r2SCAN meta-GGA gives ZrMoTc2 [Fm-3m] a net magnetization of 0.00 μB/atom.
r2SCAN meta-GGA gives orthorhombic praseodymium silver arsenide PrAgAs2 [Pnma] (remark: 4f moments left out) a net magnetization of 0.00 μB/atom.
r2SCAN meta-GGA gives orthorhombic Sr-Pt-Pb compound SrPtPb [Pnma] a net magnetization of 0.00 μB/atom.
r2SCAN meta-GGA gives tetragonal lithium thallium selenide LiTlSe [P4/nmm] a net magnetization of 0.00 μB/atom.
r2SCAN meta-GGA predicts that tetragonal Ti-Co-Cu compound Ti2CoCu [P4/mmm] has a net magnetization of 0.01 μB/atom.
r2SCAN meta-GGA gives ThMo2 [Fd-3m] a net magnetization of 0.00 μB/atom.
r2SCAN meta-GGA predicts that cubic Y-Pt-Cd compound YPt2Cd [Fm-3m] has a net magnetization of 0.00 μB/atom.
r2SCAN meta-GGA gives tetragonal rubidium titanium oxide Rb4TiO4 [I-4] a net magnetization of 0.00 μB/atom.
vdW-DF3-opt2 gives triclinic LiNO3·H2O [P1] a net magnetization of 0.00 μB/atom.
r2SCAN meta-GGA predicts that monoclinic GaAlGeO5 [Cc] has a net magnetization of 0.00 μB/atom.
r²SCAN+rVV10 predicts that trigonal ordered BiBr1.5Cl1.5 [P3] has a net magnetization of 0.00 μB/atom.
r2SCAN meta-GGA predicts that PbGeBrF3 [P3m1] has a net magnetization of 0.00 μB/atom.